HSE06 hybrid DFT gives a neutral missing copper atom in Cu2SiSe4 (I-42m, #121) (35-atom cell, from the pure elements) (remark: doubtful: it includes the strain energy of another functional's geometry) an E_form of 1.82 eV.
HSE06 hybrid DFT gives the ordered Ga0.25Al0.75P0.75As0.25 (11-20) surface (P3m1, #156) (5.8 Å film) a ⟨dNN⟩ of 2.343 Å, a film thickness measured between the outermost atomic centers of 4.458 Å and a shortest interatomic distance d_min of 2.300 Å.